Calculated properties

crystal & symmetry & case & method & remark & Fermi-contact hyperfine coupling a for silicon-29 [MHz] & ²⁹Si dipolar hyperfine coupling T (A∥ = a$_{iso}$ + 2T) [MHz] \\
\hline
4H-SiC & - & defect pair of an O atom occupying a C lattice site and antisite Si on the C sublattice, 4H polytype, charge +1, spin 1/2, on the hexagonal site of C and the quasi-cubic site of C, about Cs symmetry, nucleus: Si with 3 C at 1.87 Å, with the most spin & hybrid DFT (HSE06) & this charge is never the stable one; the isotropic part lacks core polarization & -390 & -64.5 \\
diamond cubic Si & Fd-3m & Au on Si's site next to interstitial Cr, charge 0, spin 3/2, about C3v symmetry, nucleus: Si with 4 Si at 2.32 to 2.42 Å and 1 Cr at 2.51 Å, 2.51 Å from the atom with the most spin, mean of 3 alike & PBEsol on HSE06 geometries & may be spin-contaminated; sensitive to the k-mesh; the isotropic part lacks core polarization & 6.86 & 1.62 \\